According to LDA, AuCoRu6 (Pm-3) (remark: doubtful: it includes the strain energy of another functional's geometry) has a formation energy of 0.60 eV/atom. According to GGA-PBEsol, Cu7Pb (I4/mmm) has a lowest optical phonon at the zone centre (negative if imaginary) of 53.24 cm⁻¹.